Computed values

We ran PBE+rVV10L on Mo₄Nb₃(001) (C2/m) (14.2 Å thick film) (remark: doubtful: it includes the strain energy of another functional's geometry) and found that its E_surf is 3.2 J/m^2.